Computed values

At the DFT (PBEsol) level, Sr2CAs2ClBr (space group Cm) (remark: without LO-TO splitting) shows a highest zone-center phonon frequency of 1095 cm⁻¹.
At the PET-OMAD-S+D3(BJ) (machine-learned potential) level, InGa3Te3S (space group P3m1) (+2% biaxial strain parallel to (0001), zero out-of-plane strain) (remark: without LO-TO splitting) shows a highest zone-center phonon frequency of 281 cm⁻¹.
According to MS-B86bl, Au3AgZn4 (space group R-3m) (remark: doubtful: it includes the strain energy of another functional's geometry) has a formation energy of -0.21 eV per atom.
At the vdW-DF-cx level, LiMgLaPd2 (space group I-4m2) shows a density of states within about 0.2 eV of the Fermi level of 0.483 states/eV per atom.
According to r2SCAN meta-GGA, LaInS2 (space group R-3m) has a mean electron effective mass of 1.77 electron masses.
At the SevenNet-l3i5 (machine-learned potential) level, Cd2AlBiO6 (space group R3) shows a bulk modulus of 136 GPa.
According to SevenNet-0 (machine-learned potential), CaLaAuCu (space group Amm2) has a lowest optical phonon at the zone centre (negative if imaginary) of 66.36 cm⁻¹.
At the r2SCAN meta-GGA level, VW (space group Fd-3m) (-0.75% isotropic strain within the (111) plane) shows a lattice constant a of 6.146 Å, a density of 13.44 g/cm³, a mean distance to the nearest neighbour of 2.649 Å, a shortest distance from W to its first shell of neighbours of 2.650 Å, a longest distance from W to its first shell of neighbours of 2.693 Å and a strain normal to the (111) plane of 1.053 %.
At the PET-OMAD-S (machine-learned potential) level, Rb5AuO2Te (space group P4/mmm) shows a lowest optical phonon at the zone centre (negative if imaginary) of 42.69 cm⁻¹, a mean lattice thermal conductivity at 300 K of 0.754 W/(m K), a lattice thermal conductivity across the c axis at 300 K of 0.731 W/(m K), a lattice thermal conductivity along the c axis at 300 K of 0.801 W/(m K) and a mean lattice thermal conductivity at 300 K with a single isotope of each element of 0.756 W/(m K).
According to DFT (PBEsol), Sr3CdIn2 (space group P4/mmm) has a resistivity times mean free path, ρλ (in the basal plane) of 14.82 10⁻¹⁶ Ω m², a resistivity times mean free path, ρλ (along c) of 17.44 10⁻¹⁶ Ω m², a Poisson's ratio (Hill average) of 0.234, a longitudinal speed of sound in a polycrystal of 3.276 km/s, a transverse speed of sound in a polycrystal of 1.929 km/s and an elastic Debye temperature of 200.6 K.
According to MS-PBEl, L12 TiPt3 (space group Pm-3m) (at 8 GPa) has a density of states within about 0.2 eV of the Fermi level of 0.327 states/eV per atom and a mean Fermi velocity of 3.138 10⁵ m/s.
According to BLYP, CaYSeS (space group R3m) has a density of states within about 0.2 eV of the Fermi level of 0.402 states/eV per atom and a mean Fermi velocity of 5.490 10⁵ m/s.